DFT-PBE run on MnNbBi2 (space group P-3m1) finished: energy of formation = 0.3 eV per atom
optB88-vdW run on rhombohedral Co₄GaGe₃ (space group R3, No. 146) (remark: doubtful: it includes the strain energy of another functional's geometry) finished: energy of formation = -0.2 eV per atom
DFT-PBE run on monoclinic W₂VGeSi₅ (space group Cm, No. 8) finished: energy of formation = -0.3 eV per atom
PBE+D3(BJ) run on orthorhombic PbCdSeTe (space group Pmm2, No. 25) finished: energy of formation = -0.3 eV per atom
DFT-PBEsol run on rhombohedral ordered LaSc₀.₅Al₀.₅N₂ (space group R3m, No. 160) finished: energy of formation = -1.3 eV per atom
DFT-PBE run on GaAl7P8 (space group R3m) (remark: doubtful: it includes the strain energy of another functional's geometry) finished: energy of formation = -0.6 eV per atom
MACE-MPA-0 (machine-learned potential) run on trigonal Mo₂ZrN₃ (space group P3̄m1, No. 164) finished: energy of formation = -0.7 eV per atom
SevenNet-0+D3(BJ) (machine-learned potential) run on tetragonal CaPbZr₂O₆ (space group P4/mmm, No. 123) finished: energy of formation = -2.8 eV per atom
DFT-PBEsol run on trigonal Nb₂MoCN₂ (space group P3m1, No. 156) finished: energy of formation = -0.9 eV per atom
DFT-PBE run on orthorhombic Cs₄HFI₂ (space group Cmmm, No. 65) finished: energy of formation = -1.5 eV per atom
vdW-DF run on rhombohedral NbTaCSi (space group R3m, No. 160) (remark: doubtful: it includes the strain energy of another functional's geometry) finished: energy of formation = -0.4 eV per atom
PET-OMat-S (machine-learned potential) run on orthorhombic Co₄HfTaSi₄ (space group Cmmm, No. 65) finished: energy of formation = -0.6 eV per atom